{"compound": "ZrW2", "space_group": "#141", "system": "neutral Zr-site vacancy, in-plane strain: -2.4% biaxial, plane: (001), cell size: 24 atoms, μ_W at the W-rich limit", "method": "PBE", "formation energy E_f [eV]": 5.64}
{"compound": "half-Heusler TaFeSb", "space_group": "F-43m", "system": "neutral Sb-on-Fe antisite, 24-atom cell, from the pure elements", "method": "SevenNet-l3i5 (machine-learned potential)", "formation energy E_f [eV]": 4.24}
{"compound": "ordered Cd0.5Zn0.5S0.75Se0.25", "space_group": "#156", "system": "neutral Cd-site vacancy (next to 1 S and 3 Se), 32-site supercell, all Δμ = 0 relative to the elemental phases", "method": "SCAN", "remark": "doubtful: it includes the strain energy of another functional's geometry", "formation energy E_f [eV]": 2.85}
{"compound": "YSc2GaN4", "space_group": "#160", "system": "neutral Sc on the Y site, 32-site supercell, all Δμ = 0 relative to the elemental phases", "method": "PBE", "formation energy E_f [eV]": -0.61}
{"compound": "Zr3NbC4", "space_group": "#166", "system": "neutral Zr-site vacancy (site 2 of 2), 32-site supercell, all Δμ = 0 relative to the elemental phases", "method": "r²SCAN+rVV10", "remark": "doubtful: it includes the strain energy of another functional's geometry", "formation energy E_f [eV]": 9.45}
{"compound": "YSc5N6", "space_group": "#12", "system": "neutral interstitial Li, 24-site supercell, all Δμ = 0 relative to the elemental phases", "method": "PET-OMat-S (machine-learned potential)", "formation energy E_f [eV]": 2.60}
{"compound": "octalithium plumbate", "space_group": "#148", "system": "neutral Li interstitial, 30-site supercell, all Δμ = 0 relative to the elemental phases", "method": "PBEsol", "formation energy E_f [eV]": -0.11}
{"compound": "magnesium orthogermanate", "space_group": "#227", "system": "neutral Ge-site vacancy, 28-site supercell, all Δμ = 0 relative to the elemental phases", "method": "MS2", "remark": "doubtful: it includes the strain energy of another functional's geometry", "formation energy E_f [eV]": 12.02}
{"compound": "Ba5Ge3", "space_group": "#130", "system": "neutral Ge-site vacancy (next to 1 Ge), Ba-rich limit, 32-atom supercell", "method": "PBEsol", "formation energy E_f [eV]": 0.33}
{"compound": "ordered Ga0.5Al0.5As", "space_group": "#26", "system": "neutral Al-site vacancy, 32-site supercell, all Δμ = 0 relative to the elemental phases", "method": "LDA", "remark": "doubtful: it includes the strain energy of another functional's geometry", "formation energy E_f [eV]": 4.23}
{"compound": "ordered Ge0.25Si0.75", "space_group": "#160", "system": "neutral Si-site vacancy (next to 3 Ge and 1 Si), +1% biaxial strain in the (0001) plane (cubic {111}), 52-atom supercell, Si-rich conditions", "method": "PBE", "remark": "doubtful: it includes the strain energy of another functional's geometry", "formation energy E_f [eV]": 2.55}
{"compound": "InGaO3", "space_group": "#161", "system": "neutral Ga on the In site, 40-site supercell, all Δμ = 0 relative to the elemental phases", "method": "SevenNet-l3i5 (machine-learned potential)", "formation energy E_f [eV]": -0.42}